DFT results

formula; symmetry; case; functional; result; measured
Tl6SI4; P4/mnc; neutral Tl vacancy (site 1 of 2), 44-atom cell; DD-r2SCANH; "theoretical largest spacing between adjacent energy levels near the Fermi level 2.123 eV; highest spin magnetic moment among all atomic sites 0.183 Bohr magnetons"; undoped Tl6SI4 (P4/mnc): band gap = 2.04 eV
TeS; P212121, #19; neutral sulfur-on-tellurium antisite (site 1 of 2), 32-atom cell; MN12-SX; "theoretical largest spacing between adjacent energy levels near the Fermi level 1.664 eV; theoretical energy of the lowest unoccupied state relative to the highest occupied state 1.664 eV"; -
Ga5As3Se3; Pmm2, #25; germanium-for-arsenic substitution (site 1 of 2), 1 in 12; HSE06 hybrid DFT; "theoretical largest spacing between adjacent energy levels near the Fermi level 1.356 eV; theoretical energy of the lowest unoccupied state relative to the highest occupied state 0.000 eV"; undoped Ga2.5As1.5Se1.5 (alloy, sphalerite, F-43m): band gap = 1.6 eV (conductivity and Hall vs temperature)
indium germanate; Fd-3m, #227; gallium-for-germanium substitution, 1 in 8; r2SCAN meta-GGA; "theoretical largest spacing between adjacent energy levels near the Fermi level 1.937 eV; theoretical energy of the lowest unoccupied state relative to the highest occupied state 0.000 eV"; undoped In2Ge2O7 (C2/m): band gap = 4.43 eV